According to transition-state theory on optB88-vdW//r2SCAN+rVV10, the reaction HfCp2Me2 → C12H15Hf* + H* (by C-H scission; HfCp2Me2 = bis(cyclopentadienyl)dimethylhafnium) at a full inhibitor layer of acetylacetone (enol) (bound by Hacac → C5H7O2* + ½ H2; 2.5 per nm²), less one molecule per cell, on bare Ru(0001) slab (1.57 nm² supercell, gas pressure 10 Pa) (remark: not checked against measurements; assumes that the H is carried off; with estimated vibrations) has a log10 of the net turnover frequency in s⁻¹ at 150 °C, neglecting competing reactions of 0.6, a log10 of the net turnover frequency in s⁻¹ at 250 °C, neglecting competing reactions of 0.0 and a log10 of the net turnover frequency in s⁻¹ at 350 °C, neglecting competing reactions of -0.6.

At the transition-state theory on r2SCAN+rVV10 level, the reaction C6H15O3Si* + H2 → Si(nPr)(OMe)3 + H* at a full inhibitor layer of trimethoxy(propyl)silane (bound by Si(nPr)(OMe)3 → SiC6H15O3* + ½ H2; 1.8 per nm²) on bare Pt(111) slab (1.67 nm² supercell, gas pressure 10 Pa) (remark: this method missed its lab check on layers' densities and losses; the loss may only thin the layer; the saddle may be that of another motion) shows a log10 of the net turnover frequency in s⁻¹ at 150 °C, neglecting competing reactions of 1.4, a log10 of the net turnover frequency in s⁻¹ at 250 °C, neglecting competing reactions of 1.7, a log10 of the net turnover frequency in s⁻¹ at 350 °C, neglecting competing reactions of 2.0 and a log10 of the net turnover frequency in s⁻¹ at 450 °C, neglecting competing reactions of 2.2.

At the transition-state theory on optB88-vdW//r2SCAN+rVV10 level, the reaction [C4H10O3P]H* + MoF6 → [C4H10O3P]MoF5* + HF at a full inhibitor layer of butylphosphonic acid (bound by BuPO3H2 → PC4H10O3* + ½ H2; 5.4 per nm²) on bare W(110) slab (1.48 nm² supercell, gas pressure 10 Pa) (remark: not checked against measurements; an unconfirmed saddle; each molecule is taken to wait as the bound ion; its electronic state is in doubt; with estimated vibrations) shows a log10 of the reactive uptake coefficient at 400 °C of 0.0.

At the RPBE//r2SCAN+rVV10 level, the reaction HfCl4 → HfCl3* + Cl* on bare β-Mo2N(001) (1.44 nm² cell) (remark: not checked against measurements; its electronic state is in doubt; r2SCAN+rVV10's magnetism here may be an artefact; the product is barely a minimum; the slab has a lower form) shows a reaction energy from the separated reactants to the adsorbed products of -0.61 eV.

According to optB88-vdW//r2SCAN+rVV10, the reaction AlCl3 → AlCl* + Cl* + Cl* at a full inhibitor layer of (dimethylamino)trimethylsilane (bound by SiMe3(NMe2) → SiC5H14N* + ½ H2; 2.0 per nm²), less one molecule per cell, on bare Mo(110) slab (cell footprint 1.54 nm²) (remark: not checked against measurements) has a reaction energy from the separated reactants to the adsorbed products of -3.30 eV.

At the optB88-vdW//r2SCAN+rVV10 level, H2O adsorbed on a full inhibitor layer of butanethiol (bound by BuSH + OH* → C4H9S* + H2O; 4.1 per nm²) on OH-terminated a-MoO₃ (4.1 OH/nm²) as a model for molybdenum native oxide (cell footprint 1.46 nm²) (remark: r2SCAN+rVV10 missed its lab check on layers' densities and losses; one patch of a glass that a learned potential made) shows a molecular adsorption energy, E(surface + molecule) − E(surface) − E(molecule) of -0.45 eV.

According to r2SCAN+rVV10, the reaction MoOCl4 → MoCl4* + O* (in which further bonds part too) on F/TiN(111) (1 ML, adsorbed at the next-layer N sites) (cell footprint 0.93 nm²) (remark: not checked against measurements; other bonds change too; the path was followed in a higher electronic state) has a reaction energy to the adsorbed products relative to the separated reactants (annealed surface) of -2.76 eV.

At the optB88-vdW//r2SCAN+rVV10 level, the reaction Al(iBu)3 → Al(iBu)2* + iBu* (Al(iBu)3 = triisobutylaluminium) on bare Cu(111) (1.48 nm² cell) (remark: not checked against measurements) shows a reaction energy from the separated reactants to the adsorbed products of -1.46 eV.